| Compound | Symmetry | Functional | Remark | Result |
|---|---|---|---|---|
| K1 Rh2 Se4 | P2/m | r2SCAN+rVV10 | - | ε1 at 633 nm 9.6; imaginary part of the dielectric function at 633 nm 9.9 |
| Cs2Ag2SnTe4 | Fmm2 | r2SCAN+rVV10 shifted to the HSE06 gap | - | computed absorption onset relative to the band gap 0.46 eV; direct absorption onset at α = 10 μm⁻¹ 2.04 eV; direct absorption coefficient at 589 nm 17 per μm; maximum theoretical PV efficiency for a 0.5-micrometer-thick absorber (direct absorption only) 21.8 % |
| Ba1 Cl3 Cu1 | P2_1/c | r2SCAN+rVV10 | - | E(VB) − E(VB−1) 0.00 eV |
| Br4 Cl3 Mn2 Rb3 | Immm | DFT-HSE06 | - | computed band-gap energy 4.94 eV |
| Au1 Ca1 Ge1 La1 | F-43m | DFT-r2SCAN | - | ε1 at 633 nm 4.1; imaginary part of the dielectric function at 633 nm 18 |
| Fe1 Ga1 La2 O6 | P2_1/c | r2SCAN+U | - | splitting between the top valence band and the next same-spin band 0.23 eV |
| Ce1 Pd2 Zn3 | P6/mmm | DFT-r2SCAN | - | unscreened Drude plasma energy 5.33 eV; smallest principal value of unscreened ħω_p 4.36 eV; lowest plasmon excitation energy 11.99 eV; −ε1/ε2 at 633 nm 0.71; fraction of incident sunlight absorbed by an opaque specimen 35 %; visible light transmission (VLT) through a 10 nm film 40 % |
| Cs2 Pd3 Se4 | Fmmm | r2SCAN+rVV10 | - | bulk/shear modulus ratio 2.28; compressional wave velocity 2.63 km/s; transverse acoustic velocity 1.38 km/s; mean sound velocity vm 1.54 km/s; Debye temperature 151 K; minimum phonon thermal conductivity 0.32 W/m-K |
| Ca2 Mg3 Rh2 | C2/m | DFT-r2SCAN | - | reflectance (λ = 450 nm) 51 %; reflectance (λ = 550 nm) 55 %; reflectance (λ = 633 nm) 60 %; reflectance (λ = 650 nm) 61 % |
| Rb2Cu2GeCl6 | C2/m | r2SCAN+rVV10 shifted to the HSE06 gap | - | direct absorption onset at α = 1 μm⁻¹ 3.09 eV; computed absorption onset relative to the band gap 0.22 eV; direct absorption onset at α = 10 μm⁻¹ 3.41 eV; direct absorption coefficient at 589 nm 0.00 per μm; maximum theoretical PV efficiency for a 0.5-micrometer-thick absorber (direct absorption only) 3.3 % |
| In1 P1 Pd5 | P4/mmm | DFT-r2SCAN | metallic, and in good metals electrons carry most of the heat | κel at 300 K from the Wiedemann–Franz relation 58 W/m-K; bulk/shear modulus ratio 2.86; compressional wave velocity 4.92 km/s; transverse acoustic velocity 2.40 km/s; mean sound velocity vm 2.70 km/s; Debye temperature 322 K; minimum phonon thermal conductivity 0.87 W/m-K |
| C4H6Cl4N2Te | P-1 | DFT-HSE06 | - | computed band-gap energy 4.23 eV |
| Rb2PbCdCl6 | Fm-3m | r2SCAN + SOC | - | r2SCAN gap with SOC 2.74 eV |
| Cs2 Ir1 O6 Rb1 | Fm-3m | DFT-r2SCAN | - | highest nuclear quadrupole resonance frequency of oxygen 0.581 MHz |
| B4 Mo3 V3 | Amm2 | DFT-r2SCAN | metallic, and in good metals electrons carry most of the heat | bulk/shear modulus ratio 1.41; compressional wave velocity 8.73 km/s; transverse acoustic velocity 5.27 km/s; mean sound velocity vm 5.83 km/s; Debye temperature 791 K; minimum phonon thermal conductivity 2.2 W/m-K |
| Al2 S3 | Cc | r2SCAN + SOC | - | VB spin splitting 0.00 meV; energy separation of the spin-split conduction bands 0.00 meV |